DFT results

[transition-state theory on r2SCAN+rVV10] α-cristobalite SiO₂ cut along the (101) plane and hydroxylated to 4.9 Q³ Si–OH groups per nm², etch step (*NH)SiF2(CH3) + HF(g) + H2O(g) → *NH2 + H2O(g) + SiF3(CH3)(g) (HF breaking the last Si-N back bond, with H2O as the proton's relay), simulation cell of 1.63 nm² (remark: this method missed its lab check on barriers; the products lie above the transition state): log10 of the rate constant of crossing the barrier in s⁻¹ (from the adsorbed state, 25 °C) = 2.0, log10 of the rate constant of crossing the barrier in s⁻¹ (from the adsorbed state, 250 °C) = 6.1, log10 of the rate constant of crossing the barrier in s⁻¹ (from the adsorbed state, 600 °C) = 8.2